| Compound | Case | Functional | Remark | Result |
|---|---|---|---|---|
| uncovered (111) face of In$_2$O$_3$ in its bixbyite form | Cl atom (in Cl3Hf; bonded to Hf, and to In of the surface) of the adsorbed product of the step HfCl4 → HfCl3* + Cl*, surface coverage 0.56 nm⁻² | PBEsol ΔSCF on r²SCAN+rVV10 geometries | its lab check passed, but had no case like this; the product may have lower forms | Cl 2p3/2 BE (vs. E$_{vac}$ of the adsorbate-free surface, one-point calibration to experiment) 203.58 eV |
| Mo(110)-(2×1) with 0.5 ML of O in threefold hollow sites | Cl atom (bonded to 3 Mo of the surface) of reacted HCl (split into Cl (on Mo) and H (on Mo)), surface coverage 0.89 nm⁻² | r²SCAN ΔSCF on r²SCAN+rVV10 geometries | other products may be lower | binding energy E$_b$ of the chlorine 2p3/2 level with respect to the Fermi energy after calibration to one experimental line 198.86 eV |
| amorphous Si3N4 with 4.3 NH2 and 4.3 NH per nm² | Cl atom (bonded to Si; accepting an H bond from N; Cl-Si 2.08 Å; one of 2 alike) of intact adsorbed SiHCl3, coverage 0.86 per nm² | r²SCAN ΔSCF on r²SCAN+rVV10 geometries | its lab check passed, but had no case like this; one small patch, and a learned potential made the glass; the surface is metastable, as it has a lower form | Cl 2p3/2 BE (vs. E$_{vac}$ of the adsorbate-free surface, one-point calibration to experiment) 203.97 eV |
| bare Rh(111) | Cl atom (bonded to Si, and to Rh of the surface) of intact adsorbed SiCl2, coverage 1.01 per nm² | RPBE ΔSCF on r²SCAN+rVV10 geometries | its lab check passed, but had no case like this; at best metastable, as a reacted form is lower | binding energy E$_b$ of the chlorine 2p3/2 level with respect to the Fermi energy after calibration to one experimental line 198.76 eV |
| Si(100)-(2×1):H,OH with one of each on every dimer and all OH along the same edge of the row | Cl atom (in Cl3Hf; bonded to Hf; one of 3 alike) of the adsorbed product of the step O-H* + HfCl4 → O-HfCl3* + HCl, surface coverage 0.85 nm⁻² | HSE06 ΔSCF on r²SCAN+rVV10 geometries | its lab check passed, but had no case like this; the product may have lower forms | Cl 2p3/2 BE (vs. E$_{vac}$ of the adsorbate-free surface, one-point calibration to experiment) 203.63 eV |
| α-cristobalite SiO2(101) with 4.9 Cl per nm² | surface Cl atom (bonded to Si; level with the surface's top heavy atom; one of 4 alike) | HSE06 ΔSCF on r²SCAN+rVV10 geometries | its lab check passed, but had no case like this | Cl 2p3/2 core-electron binding energy (CEBE) relative to vacuum after calibration to a single measured line 205.95 eV |
| bare amorphous InGaZnO4 | Cl atom (in a molecule with no bond to the surface; bonded to 2 F) of intact adsorbed ClF3, coverage 0.86 per nm² | HSE06 ΔSCF on r²SCAN+rVV10 geometries | its lab check passed, but had no case like this; one small patch, and a learned potential made the glass; partly dissociated, with a bond stretched by over 18%; at best metastable, as a reacted form is lower; less sure, as electrons probably drifted into a level that the hole pulls down; a charge-transfer final state, so the main line may lie higher | Cl 2p3/2 BE (vs. E$_{vac}$ of the adsorbate-free surface, one-point calibration to experiment) 210.23 eV |
| bare Ru(0001) | Cl atom (in Cl2Si; bonded to Si, and to Ru of the surface) of reacted SiHCl3 (split into Cl2Si (on Ru), H (on Ru) and Cl (on Ru)), coverage 0.99 per nm² | r²SCAN ΔSCF on r²SCAN+rVV10 geometries | its lab check passed, but had no case like this; other products may be lower | binding energy E$_b$ of the chlorine 2p3/2 level with respect to the Fermi energy after calibration to one experimental line 198.78 eV |
| 4H-SiC(0001) with each outermost Si capped by one OH | Cl atom (in Cl3Hf; bonded to Hf; one of 3 alike) of the adsorbed product of the step O-H* + HfCl4 → O-HfCl3* + HCl, surface coverage 1.02 nm⁻² | HSE06 ΔSCF on r²SCAN+rVV10 geometries | its lab check passed, but had no case like this; an idealized termination; the product may have lower forms | Cl 2p3/2 BE (vs. E$_{vac}$ of the adsorbate-free surface, one-point calibration to experiment) 203.29 eV |
| bare NiAl(110) | Cl atom (bonded to Si; one of 2 alike) of intact adsorbed SiCl2, coverage 1.08 per nm² | RPBE ΔSCF on r²SCAN+rVV10 geometries | its lab check passed, but had no case like this | binding energy E$_b$ of the chlorine 2p3/2 level with respect to the Fermi energy after calibration to one experimental line 198.93 eV |
| clean NiSi(010) surface (indexed in Pnma with b as the shortest axis) | Cl atom (bonded to Zr, and to Si of the surface) of intact adsorbed ZrCl4, surface coverage 0.89 nm⁻² | RPBE ΔSCF on r²SCAN+rVV10 geometries | its lab check passed, but had no case like this; the thin slab distorts; the surface is metastable, as it has a lower form; a bond of the surface opens | binding energy E$_b$ of the chlorine 2p3/2 level with respect to the Fermi energy after calibration to one experimental line 199.24 eV |
| Si0.5Ge0.5(100)-(2×1), with one H on each dimer atom | Cl atom (bonded to Si of the surface) of reacted GeCl4 (split into Cl3Ge (on Ge) and Cl (on Si)), coverage 0.82 per nm² | r²SCAN ΔSCF on r²SCAN+rVV10 geometries | its lab check passed, but had no case like this; one random arrangement of the alloy; other products may be lower | Cl 2p3/2 BE (vs. E$_{vac}$ of the adsorbate-free surface, one-point calibration to experiment) 203.83 eV |
| uncovered (111) face of iridium | Cl atom (bonded to 3 Ir of the surface) of the adsorbed product of the step AlCl3 → AlCl2* + Cl*, surface coverage 0.98 nm⁻² | PBEsol ΔSCF on r²SCAN+rVV10 geometries | its lab check passed, but had no case like this; the product may have lower forms | binding energy E$_b$ of the chlorine 2p3/2 level with respect to the Fermi energy after calibration to one experimental line 198.89 eV |
| bare CoSi2(111), ending in a Si-Co-Si trilayer | Cl atom (bonded to Hf; one of 2 alike) of intact adsorbed HfCl4, coverage 0.91 per nm² | PBEsol ΔSCF on r²SCAN+rVV10 geometries | its lab check passed, but had no case like this; at best metastable, as a reacted form is lower | binding energy E$_b$ of the chlorine 2p3/2 level with respect to the Fermi energy after calibration to one experimental line 198.33 eV |
| gaseous niobium pentachloride (NbCl5) | Cl atom (bonded to Nb; Cl-Nb 2.32 Å; one of 2 alike), isolated gas-phase molecule | r²SCAN ΔSCF on r²SCAN+rVV10 geometries | its lab check passed, but lacked some of these elements | Cl 2p3/2 core-electron binding energy (CEBE) relative to vacuum after calibration to a single measured line 205.43 eV; Cl 2p3/2 core-level shift with respect to H-bound Cl in gaseous HCl -1.96 eV; initial-state component of the Cl 2p3/2 binding energy shift with respect to Cl bound to H in gaseous HCl 0.01 eV; Cl 2p3/2 core-level shift minus its initial-state part, relative to Cl bonded to H in gas-phase HCl -1.97 eV |
| O-terminated TiN(111) (1 ML of O on the sites of the next N layer, with H on one third of the O atoms) | Cl atom (bonded to Al; accepting an H bond from O; one of 3 alike) of intact adsorbed AlCl3, surface coverage 1.08 nm⁻² | RPBE ΔSCF on r²SCAN+rVV10 geometries | its lab check passed, but had no case like this; an idealized termination | binding energy E$_b$ of the chlorine 2p3/2 level with respect to the Fermi energy after calibration to one experimental line 199.60 eV |